Calculated properties

compound  symmetry  system  functional  remark  result
BaZnAsF  P4/nmm  -  DFT-PBEsol  -  elastic constant C11 115.1 GPa; elastic constant C12 25.79 GPa; elastic constant C13 38.93 GPa; elastic constant C33 74.10 GPa; Poisson's ratio (Hill average) 0.323
ZnCuPd  I4mm  at the lattice parameters of PdAuZn  DFT-PBEsol  -  density of states within about 0.2 eV of the Fermi level 0.296 states/eV per atom; mean Fermi velocity 8.455 10⁵ m/s
MgAg2TiSe4  I-4  +1.5% shear strain between [110] and [001]  DFT-PBEsol  -  mean distance to the nearest neighbour 2.468 Å; shortest distance from Ti to its first shell of neighbours 2.393 Å; longest distance from Ti to its first shell of neighbours 2.396 Å
GaCo2Y3  P4/mmm  -  HSE03  doubtful  net moment 0.26 μB per atom
In4CuRh3  P4/mmm  -  MACE-MPA-0 (machine-learned potential)  -  bulk modulus 122 GPa
Sn2GeSi9  P3m1  +2.4% uniaxial deformation along [0001], cell otherwise fixed  DFT-r2SCAN  -  mean distance to the nearest neighbour 2.436 Å; shortest distance from Sn to its first shell of neighbours 2.526 Å; longest distance from Sn to its first shell of neighbours 2.653 Å
MnIrTe  F-43m  -  DFT-HSE06  -  lowest optical phonon at the zone centre (negative if imaginary) 159.6 cm⁻¹
Li2AuCl  Fm-3m  -  DFT-PBEsol  -  lowest optical phonon at the zone centre (negative if imaginary) 14.38 cm⁻¹; birefringence (extraordinary less ordinary index) 0.000
ZnMg6O7  R-3m  -  WC  -  energy of formation -2.77 eV per atom
Mo4NbSi  Amm2  under uniaxial strain of +1% in the [001] direction  BEEF-vdW  -  volume 15.7 Å³ per atom
HgCd5Se4Te2  P3m1  under uniaxial strain of +1.5% in the [11-20] direction  DFT-PBEsol  -  volume 30.3 Å³ per atom
Al2Co2Ge  P-3m1  -  HSE12  -  calculated band gap 0.00 eV